When a missing Pb atom in ordered PbZr0.25Ti0.75O3 [I4mm] (under the most favorable growth conditions for the defect) is calculated with r2SCAN with HSE06 band edges (remark: further charges may be stable), the formation energy (EF = Eg/2) is 0.39 eV.
We ran r2SCAN with HSE06 band edges on a Li-for-Zn substitution in wurtzite zinc(II) selenide [P63mc] (under the most favorable growth conditions for the defect) and found that its formation energy (EF = Eg/2) is -0.08 eV.